Calculated properties

Ca2InGaN2 in P4mm was studied in vdW-DF3-opt1, where its formation energy equals -0.8 eV per atom.

Within PET-OMat-S (machine-learned potential), Al2 Hf1 Ti1 Zn4 in P-6m2, #187 is found to have a formation energy of -0.1 eV per atom.

Within DFT-PBEsol, ordered Ba<sub>1.25</sub>Sr<sub>0.75</sub>Au in Cm, #8 is found to have a formation energy of -0.5 eV per atom.

Ag2 Ca1 La1 in Fm-3m, #225 was studied in DFT-PBEsol, where its formation energy equals -0.3 eV per atom.

Within DFT-HSE06, Cu2 S4 Si1 Sn1 in I-42m, #121 is found to have a formation energy of -0.5 eV per atom.

Within DFT-HSE06, Cs1 Sb1 Zn1 in P-6m2, #187 is found to have a formation energy of -0.5 eV per atom.

Within DFT-r2SCAN, platinum digermanide in Pnnm, #58 is found to have a formation energy of -0.3 eV per atom.

LaInGe in P3m1 was studied in BLYP (remark: doubtful: it includes the strain energy of another functional's geometry), where its formation energy equals -0.6 eV per atom.